Calculated properties

Within GGA-PBEsol, copper substituting for nickel (Cu_{Ni}) in LiNbO3-type nickel titanium trioxide (1-in-8 replacement) (remark: not the ground state) is found to have a total spin magnetic moment of the cell of 13 Bohr magnetons and a max. atomic spin moment ms of 1.483 Bohr magnetons.
Within vdW-DF-cx, Cd substituting for Al in CaAl2B2O7 (R32) (1 in 8) is found to have a total spin magnetic moment of the cell of 1 Bohr magnetons and a max. atomic spin moment ms of 0.454 Bohr magnetons.
A neutral vacant titanium site (Vac_{Ti}) (site 1 of 2) in ordered Zr₀.₂₅Ti₀.₇₅O₂ (P-4m2) (48-atom simulation cell) was studied in r2SCAN+D3(BJ)-ATM (remark: doubtful: the cell isn't fully relaxed), where its total spin magnetic moment of the cell equals 4 Bohr magnetons and its max. atomic spin moment ms equals 0.814 Bohr magnetons.
Within MS0, indium substituting for magnesium (In_{Mg}) in AuMgF₅ (P-1) (1-in-4 replacement) is found to have a total spin magnetic moment of the cell of 1.004 Bohr magnetons and a max. atomic spin moment ms of 0.609 Bohr magnetons.